Simulation summary

## gas-phase dissociative ionization e⁻ + MoO2Me → Mo(O)Me + O⁺ + 2 e⁻
CCSD(T)//ωB97X-D3(BJ) results
remark: not checked against measurements; a large triples correction
0 K thermochemical threshold energy: 20.14 eV

## amorphous In-Zn oxide (In:Zn = 5:1), O vacancy (charge +1; the missing O was bonded to 1 In and 2 Zn; nearest metals In at 1.7 Å, Zn at 2.1 Å, Zn at 2.7 Å, In at 3.6 Å and In at 3.6 Å)
LAK on r2SCAN geometries results
remark: not checked against measurements; a learned potential made the glass; this form is never the stable one in HSE06
root-mean-square width of the entire electron spin resonance spectrum arising from indium, gallium and hydrogen hyperfine interactions: 357.0 mT
second-moment width √M_2 of the full In, Ga and H ESR hyperfine envelope omitting the nucleus with the largest share of M_2: 12.3 mT
spin participation ratio (as a fraction of a cell of about 170 atoms): 0.038

## gaseous WPhF4, name: tetrafluoro(phenyl)tungsten
ωB97M-V//ωB97X-D3(BJ) results
remark: not checked against measurements
AEA: 2.17 eV

## gas-phase reaction HfCp2Cl2 + SiH3OH → Hf(OSiH3)Cp2Cl + HCl, second reactant: a molecular model of a lone silanol, in its smallest model; surface modeled: silica
PBE0-D3(BJ)//ωB97X-D3(BJ) results
remark: not checked against measurements
ΔH_r(T = 298 K): 17.3 kJ mol⁻¹

## amorphous SiO2 with 4.1 OH per 100 Å² of surface, reaction O-H* + Hf(OiPr)4 → O-Hf(OiPr)3* + iPrOH (Hf(OiPr)4 = tetraisopropoxohafnium), 1.45 nm² periodic slab model
HSE06-D3(BJ)//r2SCAN+rVV10 results
remark: not checked against measurements; one patch of a glass that a learned potential made; the slab has a lower form
ΔE, separated reactants → adsorbed products: -2.17 eV
reaction energy from the separated reactants to the separated products: -1.34 eV
energy required to desorb the gaseous product: 0.83 eV

## Gd-substituted wurtzite Ga0.75Sc0.25N (12.5% cation-site substitution), zero external stress, single Ga30Sc12Gd6N48 SQS cell, lowest-lying free (unconstrained) switching path found, 48-f.u. cell
HSE06 on r2SCAN+rVV10 geometries results
remark: not checked against measurements
energy barrier to polarisation reversal, ΔE_b: 63.1 meV per formula unit

## aqueous In-N scission with H3PO4 as the etching species (In(OH)2(H2O)-NHIn(OH)2(H2O) cluster for InN), 3 additional explicit H₂O, etchant at 1 mol L⁻¹, path starting with binding of the new group at the metal center
ωB97M-V/SMD//B3LYP-D4 results
remark: this method missed its lab check; includes the metal's uptake of water; the metal may hold too few waters; forms with a further bridge, which can be much lower, were left out
G(product complex) − G(separated reactants) at 25 °C: -75.9 kJ mol⁻¹

## clean (110)-oriented NiAl surface, F atom (bonded to C; one of 2 alike) of intact adsorbed CF2, adsorbed at an areal density of 1.08/nm²
PBEsol ΔSCF on r2SCAN+rVV10 geometries results
remark: not checked against measurements; at best metastable, as a reacted form is lower
F 1s BE shift (after adding the work function of the surface without adsorbates, reference: F attached to C in CF2 vapor): -3.88 eV

## Si(100)-(2×1), with one H on each dimer atom, etch step (*Si)2(*SiH)SiH + Cl2(g) → (*Si)(*SiH)SiHCl + *SiCl (Cl2 breaking the Si-Si back bond), 1.18 nm² cell
HSE06-D3(BJ)//r2SCAN+rVV10 results
remark: not checked against measurements
pre-reaction adsorption energy, negative for a bound state: -0.29 eV

## Pca2_1 HfO2 (111) slab in vacuum (2 cation layers), uncapped clean surfaces, c-axis polar
r2SCAN+rVV10 results
remark: not checked against measurements; includes the effect of the field from its faces' net charge
slab energy in excess of the bulk crystal divided by the total area of both surfaces: 1.603 J m-2
total energy relative to the bulk m-phase (P21/c): 1168.6 meV per cation

## 4H-silicon carbide, W interstitial defect (W_i), 4H polytype, charge +1, spin 1/2, about C3v symmetry, nucleus: W with 6 C at 2.19 to 2.31 Å and 6 Si at 2.21 to 2.55 Å, part of the defect and with the most spin
r2SCAN on HSE06 geometries results
remark: transition-metal guests' couplings missed their lab check; the orbital term is left out, and may be large; the isotropic part lacks core polarization; in a test radical the isotropic part was over 25% off the all-electron value
axial hyperfine parameter b for ¹⁸³W (with A∥ = a + 2b): 14.2 MHz

## gas-phase ion-pair dissociation e⁻ + RuF3(OH) → RuF2(OH)⁺ + F⁻ + e⁻
r2SCAN-D4//ωB97X-D3(BJ) results
remark: not checked against measurements; a ground state's spin is unsure
0 K thermochemical threshold energy: 10.09 eV

## gaseous In(OAc)2, name: bis(acetato)indium
ωB97X-D3(BJ) results
Hirshfeld charge on In: 0.57 e
Hirshfeld charge on each acetato ligand: -0.28 e
Hirshfeld N_α − N_β for the In atom: 0.75
Hirshfeld spin population on each acetato ligand: 0.12

## interstitial Ru in a-SiCN:H with 39 at.% H, charge state +3, E_F at midgap, averaged over the lowest-energy site of each cell
r2SCAN+rVV10 on r2SCAN geometries results
remark: not checked against measurements; the glass is a bond-switching model; charge or spin leaves the guest in some cells; an electronic state is unsure; the glass settled further in some cells
incorporation energy with respect to bulk Ru: 7.76 eV
dissolution energy with respect to a free Ru atom: 1.08 eV

## gaseous AlCl(NEt2), name: chloro(diethylamido)aluminium
ωB97X-D3(BJ) results
zero-point energy E_ZP: 3.854 eV

## overlayer of Al2O3 on (001)-oriented In0.5Ga0.5As terminated by cations, O atom (bonded to 4 Al at 1.86 to 2.05 Å; 5.2 Å from the defect's centre; 5.2 Å into the amorphous Al2O3 from the interface) at an O vacancy (charge +2; 5.8 Å into the amorphous Al2O3 from the interface) in a stack
PBEsol ΔSCF on HSE06 geometries results
remark: atoms' shifts narrowly missed their lab check; one small model of the interface; the alloy is an ordered stand-in; atoms move off their sites
O 1s chemical shift from the average binding energy in the bulk-like region of the amorphous Al2O3 in the absence of the defect: 1.42 eV
initial-state term of the O 1s XPS chemical shift, measured from the mean peak position within the amorphous Al2O3 layer of the model without the defect: 1.77 eV
screening contribution to the O 1s binding-energy shift with respect to the average inside the a-Al2O3 without the defect: -0.35 eV